First-principles data

## H2SO4 (No. 15), pressurized to 3 GPa
PET-OMAD-S+D3(BJ) (machine-learned potential) results
min. optical phonon freq. at Γ (imag. as negative): 62.37 cm^-1

## ordered Ge0.625Si0.375 (No. 8), +1% (010) biaxial strain
B3LYP+SOC results
V/N: 23.0 Å^3/atom

## monoclinic Cu2GeS3 (Cc), -0.8% uniaxial strain along [001]
GGA-PBEsol results
V/N: 17.9 Å^3/atom

## MgPtSi (No. 216)
PBEsol+SOC results
V/N: 17.2 Å^3/atom